Sr2Br3 (P63mc) / r²SCAN / ΔE_f -2.1 eV atom⁻¹
K2Mn5Cl12 (C2/m) / r²SCAN+U+rVV10 / density ρ 2.84 g/cc / signed distance to the hull of all other phases (positive above) 25 meV per atom
LaRh3Si2 (P6/mmm) / PBEsol / density ρ 8.56 g/cc / electronic DOS g(E_F) 0.25 per eV per atom
Zn2Al2TaN5 (Cc) / r²SCAN / net magnetic moment μ 0.0 μB/atom